When AlDyLa2 (P4/mmm) is calculated with DFT-r2SCAN, the volume is 29.5 Å³/atom.
We ran DD-r2SCANH on Ca3PN (Pm-3m) and found that its computed band gap is 1.87 eV.
When Sn2CuLi (P4/mmm) is calculated with DFT-PBEsol, the volume is 19.3 Å³/atom.
We ran r2SCAN, of the electrons alone on MgB2S4 (I-4) and found that its refractive index is 2.319 and its birefringence is 0.016.